a-InGaZnO₄ at a low density of 4.75 g/cm³, O atom (bonded to 3 Zn at 1.85 to 1.91 Å), no defects, quench #7 / r2SCAN (remark: such values missed their lab check; a learned potential made the glass) / quadrupole coupling C_Q of ¹⁷O 4.15 MHz / field-gradient asymmetry η 0.54